r²SCAN+rVV10 + spin-orbit coupling gives Ni-for-S substitution in a freestanding 2H-phase WS₂ monolayer (remark: such values missed their lab check) a transition level above valence band (0/-1) of 1.71 eV, a transition level below conduction band (0/-1) of 0.00 eV and a transition level relative to the vacuum level (0/-1) of -4.01 eV.
HSE06-D3(BJ)//r²SCAN+rVV10 gives the etch step *ZrF + HF(g) → *ZrF-F + H (on 1 O) (HF splitting its H-F bond; once the site has reacted with 1 HF) on bare monoclinic ZrO2(-111) (1.33 nm² cell) (remark: not checked against measurements) an adsorption energy before reaction (negative if bound) of -1.11 eV and a reaction energy (from the separated reactants to the product) of -1.38 eV.
r²SCAN+rVV10 gives thiophene adsorbed on bare Cu(111) (not dissociated, surface concentration 1.14E14 cm-2) (remark: this method missed its lab check) an adsorption energy (negative if bound) of -0.83 eV.
r²SCAN+rVV10 gives WCl₆ on β-Si₃N₄(0001) with surface coverages of 6.0 NH₂/nm² and 6.0 NH/nm² (not dissociated, surface concentration 0.67E14 cm-2) (remark: the gap nearly closes, so it's sensitive to the cell and method) a shortest nonbonded distance from adsorbate Cl to surface H of 2.75 Å and a largest change in W-Cl bond length on adsorption of 0.038 Å.